SevenNet-0 (machine-learned potential) gives ScMnPt2 (P4/mmm) (-1.2% biaxial strain in the (001) plane) a volume of 16.2 Å^3/atom.